We ran rev-vdW-DF2 on Ir(CH2CHCHCH2)Cp adsorbed on Ir(211) precovered with 1.6 (Cp) per nm² (in-plane cell area 1.82 nm²) (remark: this method missed its lab check on clean surfaces) and found that its formation energy (against Ir(CH2CHCHCH2)Cp(g)) is -3.80 eV and its change in adsorption energy relative to the clean surface (positive = weaker binding) is 0.66 eV.